{"formula": "regular Si-Si bond near the nitrided SiO2/Si(001) interface", "case": "1.2 Å into the Si from interface 1, total charge 0, reaction: Si-Si + HF → Si-F + H-Si", "xc": "DFT-r2SCAN", "remark": "one path at one site in one model; not checked against measurements", "forward barrier [eV]": 1.50, "reverse barrier [eV]": 1.76, "reaction energy (final less initial state) [eV]": -0.27}
{"formula": "a C dangling bond (backed by three Si, a C adatom over a second-layer C) near the interface of SiO2 on the polar faces of 4H-SiC", "case": "0.5 Å into the amorphous SiO2 from interface 1, the Si face, (0001), of 4H-SiC against SiO2, total charge 0, reaction: C• + H2 → C-H + H", "xc": "LC-ωPBE", "remark": "one path at one site in one model; the released atom ends up bonded, not free; the same calculation in HSE06 missed its lab check", "forward barrier [eV]": 0.68, "reverse barrier [eV]": 3.09, "reaction energy (final less initial state) [eV]": -2.41}
{"formula": "regular In–O bond near the interface between amorphous InGaZn4O7 and amorphous HfO2 on top of it", "case": "0.7 Å into the amorphous InGaZn4O7 from interface 2, total charge 0, reaction: among the atoms of In-O + HF, a step that breaks Ga-F, Zn-O, Zn-O, Zn-O, O-Hf, Hf-O, Hf-O and O-H and forms Zn-F, Zn-O, Zn-O, O-Hf, O-Hf, Hf-O, Hf-O and O-H", "xc": "DFT-HSE06", "remark": "one path at one site in one model; a more direct path may be much lower; an end point may not be fully relaxed; may include a change elsewhere in the stack; more than one step, with one saddle converged; not checked against measurements", "forward barrier [eV]": 1.04, "reverse barrier [eV]": 0.89}
{"formula": "Ga DB backed by three N atoms near the GaN(1-100)/Si3N4 interface", "case": "0.7 Å into the GaN from interface 1, total charge 0, reaction: Ga• + H2 → Ga-H + H", "xc": "RPBE", "remark": "one path at one site in one model; a doubtful saddle; no saddle lies above both ends; not checked against measurements", "forward barrier [eV]": 1.28}
{"formula": "SiO2 on Si0.75Ge0.25(001) coherently strained to Si", "case": "Si dangling bond (backed by two Si and one Ge, a model of the Pb1 centre) near the interface, 1.0 Å into the Si0.75Ge0.25 from interface 1, total charge 0, reaction: Si• + H2 → Si-H + H", "xc": "DFT-HSE06", "remark": "one path at one site in one model; this method missed its lab check", "forward barrier [eV]": 1.22, "reverse barrier [eV]": 0.16, "reaction energy (final less initial state) [eV]": 1.06}
{"formula": "a regular O atom near the interface of amorphous SiO2 on amorphous InGaZnO4", "case": "1.5 Å into the amorphous SiO2 from interface 2, total charge +1, reaction: among the atoms of O-H, a step that breaks Ga-O, Zn-O, Zn-O and O-H and forms Ga-O and O-H", "xc": "DFT-r2SCAN", "remark": "one path at one site in one model; a more direct path may be much lower; an end point may not be fully relaxed; more than one step, with one saddle converged; not checked against measurements", "forward barrier [eV]": 1.09, "reverse barrier [eV]": 0.97}
{"formula": "oxygen vacancy near the a-HfO2/a-In3GaZn2O8 interface", "case": "2.9 Å into the amorphous In3GaZn2O8 from interface 1, total charge +1, reaction: H in the O vacancy → the vacancy + H on a nearby anion", "xc": "DFT-r2SCAN", "remark": "one path at one site in one model; not checked against measurements", "forward barrier [eV]": 1.18}